DFT results

PBEsol gives an isolated sheet of In₂GaSe₃ (-0.5% uniaxial strain along a shortest lattice vector) an E_strained − E_unstrained of 0.165 meV/atom and a σ_2D (uniaxial, tensile positive) of -0.284 N/m.